First-principles data

Q: What does r2SCAN give for Mg2FeO4 in I41/amd?
A: The density of states within about 0.4 eV of the Fermi level is 0.386 states/eV per atom, the spin polarisation near the Fermi level is 99.99 % and the largest spin moment on one atom is 3.320 μB.

Task: estimate the AM05 result for Pb incorporated on the As sublattice in BaLaNi2As2 in P-3m1 (on 1 of 8 sublattice sites).
Answer: density of states within about 0.4 eV of the Fermi level 0.748 states/eV per atom

Q: What does r2SCAN give for a (110)-oriented Ti4CuZn surface in P4/mmm (d_slab = 4.1 Å)?
A: The work function is 4.09 eV.

Q: What does r2SCAN+rVV10 give for a (100)-oriented Cu2ZnO3 surface in Pmmn (d_slab = 5.9 Å)?
A: The surface energy is 1.31 J/m².

Q: What does r2SCAN give for a (100)-oriented Nb2CN surface in Imm2 (d_slab = 8.9 Å)?
A: The mean distance to the nearest neighbour is 2.145 Å, the distance between the film's outermost nuclei is 7.293 Å and the shortest distance between two atoms is 2.008 Å.

Task: estimate the r2SCAN result for a neutral H-site vacancy in H4MnO2Cl2 in C2/m (simulation box of 36 atoms) (remark: not the ground state).
Answer: net spin moment of the cell 19 μB

Q: What does LDA give for Ta incorporated on the vanadium sublattice in V2PdAuS4 in P-3m1 (on 1 of 8 sublattice sites)?
A: The density of states within about 0.4 eV of the Fermi level is 0.394 states/eV per atom.

Task: estimate the HSE06 result for a (100)-oriented ScZr2Au6 surface in C2/m (d_slab = 4.3 Å).
Answer: theoretical band gap 0.00 eV

Task: estimate the r2SCAN+rVV10 result for P incorporated on the Se sublattice (site 2 of 2) in Zn8S3Se2Te3 in Pm (on 1 of 4 sublattice sites).
Answer: substitution energy 1.70 eV

Q: What does PBEsol give for a neutral native Zn interstitial in Sr3Zn8Ga3 in P-1 (28-atom supercell, referenced to the pure elements)?
A: The formation energy is -0.09 eV.

Task: estimate the r2SCAN+D4 result for BaBePH in P3m1.
Answer: mean electron effective mass 0.92 electron masses

Q: What does LDA give for Re6Cl17F in Cm?
A: The theoretical widest gap near the Fermi level is 0.916 eV and the theoretical gap between filled and empty levels is 0.916 eV.

Task: estimate the PBEsol result for LaCuIn3 in I4mm.
Answer: volume 23.1 Å³ per atom

Q: What does r2SCAN give for a (100)-oriented ScZr2Zn5 surface in I4/mmm (d_slab = 8.9 Å)?
A: The work function is 3.98 eV.

Task: estimate the r2SCAN result for a neutral Rh-site vacancy in FeRh4ZnIn2 in P4/mmm (32-atom supercell, referenced to the pure elements).
Answer: formation energy 1.29 eV

Task: estimate the MS-PBEl result for a (100)-oriented SrPt2CuGa surface in I-4m2 (d_slab = 4.2 Å).
Answer: theoretical band gap 0.00 eV

Q: What does r2SCAN+SOC give for a neutral N interstitial in Mg14GaSn in P-6m2 (32-atom cell)?
A: The density of states within about 0.4 eV of the Fermi level is 0.375 states/eV per atom.

Q: What does r2SCAN give for AgAlSiTe3Se in P1?
A: The shear modulus (Hill average) is 18.28 GPa, the Young's modulus (Hill average) is 46.20 GPa, the energy of mixing from AgAlSiTe4 and AgAlSiSe4 in the I-4 structure is 10.16 meV/atom, the Poisson's ratio (Hill average) is 0.264, the longitudinal speed of sound in a polycrystal is 3.371 km/s and the transverse speed of sound in a polycrystal is 1.910 km/s.

Task: estimate the r2SCAN result for a (110)-oriented Hf5MnFe4 surface in P4/mmm (d_slab = 4.4 Å).
Answer: mean distance to the nearest neighbour 2.558 Å, distance between the film's outermost nuclei 2.548 Å and shortest distance between two atoms 2.546 Å

Q: What does r2SCAN give for Mn incorporated on the Fe sublattice in Ruddlesden-Popper Sr3Fe2O6 in I4/mmm (on 1 of 8 sublattice sites) (remark: not the ground state)?
A: The lattice constant a is 3.896 Å, the lattice constant c is 20.00 Å, the mean distance from the doped site to its 5 nearest neighbours is 1.961 Å and the change in volume per atom is -0.064 %.

Q: What does PBEsol give for Ta substituting for Nb in TiNbCN in I41md (1 in 8)?
A: The density of states within about 0.4 eV of the Fermi level is 0.341 states/eV per atom.

Task: estimate the WC result for Sc2C in P-3m1.
Answer: density of states within about 0.2 eV of the Fermi level 0.923 states/eV per atom and mean Fermi velocity 2.076 10⁵ m/s

Q: What does LDA give for a (11-20)-oriented UPt surface in R-3m (d_slab = 7.1 Å)?
A: The surface energy is 2.06 J/m².

Q: What does r2SCAN give for the (001) surface of RuNiGeSi in P21 (4.6 Å film)?
A: The mean distance to the nearest neighbour is 2.351 Å, the distance between the film's outermost nuclei is 2.956 Å and the shortest distance between two atoms is 2.286 Å.